Hf2CrAuC [P4/mmm], under 4 GPa pressure | HSE12s | cell volume per atom: 15.2 A^3/atom
LuB6 [Pm-3m] | HSE06 | cell volume per atom: 9.6 A^3/atom
wurtzite MgSe [P63mc], -4.5% biaxial strain in the (10-10) plane, other dimensions held | PBEsol+D3(BJ)+SOC | total energy per atom referenced to zero strain: 38.01 meV per atom | mean in-plane normal stress in the tension-positive convention: -5.710 GPa
YNiBi [P6_3/mmc] | mBEEF | cell volume per atom: 22.1 A^3/atom
SmRh3C [Pm-3m] | WC | density of states N(E) averaged over approximately EF ± 0.4 eV: 1.641 states/eV per atom | spin polarization near the Fermi level: 78.44 % | maximum atom-resolved spin moment: 5.299 Bohr magnetons
TiGe2C3 [P6_3mc] | r²SCAN | formation energy: 0.15 eV per atom
K4ZnSb2 [R-3m], +2% equibiaxial strain in (10-10), other strain components zero | HSE06 | wavenumber of the lowest-lying optical phonon at the Brillouin zone centre (negative if imaginary): 26.69 1/cm
BaZnSnSi2 [I-4m2] | vdW-DF3-opt1 | density of states N(E) averaged over approximately EF ± 0.2 eV: 0.402 states/eV per atom
SnGe5C2 [R3m], +1.5% isotropic strain within the (0001) plane | AM05+SOC | density of states N(E) averaged over approximately EF ± 0.2 eV: 0.078 states/eV per atom
AuZn2AlTe4 [I-42m], at the lattice parameters of AgZn2AlTe4 | HISS (remark: without LO-TO splitting) | top zone-centre optical mode: 317 1/cm
CeRuAsO [P4/nmm] | LDA | theoretical band gap: 0.00 eV
MgPdAu6 [I4/mmm] | LDA (VWN) | theoretical band gap: 0.00 eV